crystal; symmetry; method; result
tetragonal Ta2Mn2Ir2GaAl; P-4m2, #115; r²SCAN; calculated spin-orbit-corrected direct band-gap energy 0.28 eV
orthorhombic Sr2TmNbO6; Imm2, #44; r²SCAN; CBM effective mass 0.94 m_e